DFT results

1. zinc-blende GaSb (space group F-43m), (110) surface, 17.1 Å film: LDA electron affinity 4.25 eV [measured: electron affinity = 4.06 eV (single crystal, (110) face, photoelectric threshold minus gap)]
2. monoclinic Sn₂GeSe₆ (space group #12), two-dimensional (2D) nanosheet, 1-layer slab: HSE06 electron affinity 5.28 eV
3. wurtzite InP(101̄0) surface (space group #186), 14.6 Å thick: SCAN electron affinity 4.25 eV [measured: InP (cubic, F-43m): electron affinity = 4.4 eV]
4. WMoO6 (space group Pm), sheet, 2 layers: HSE06@PBE (remark: doubtful) electron affinity 7.73 eV
5. Nb2O5 (space group Pmmn), (010) surface, 19.5 Å film: PBE electron affinity 4.54 eV [measured: Nb2O5 (phase not stated): electron affinity = 4.25 eV (from conduction band minimum versus vacuum)]
6. ZrSSe (space group P-3m1), sheet, 1 layer: rSCAN (remark: doubtful) electron affinity 5.28 eV
7. rhombohedral CdGeBr₆ (space group #146), two-dimensional (2D) nanosheet, 1-layer slab: HSE06@PBE electron affinity 5.14 eV
8. monoclinic CdHg₂Zn₃Se₆(010) surface (space group #8), 12.7 Å thick: HSE06@PBE electron affinity 4.52 eV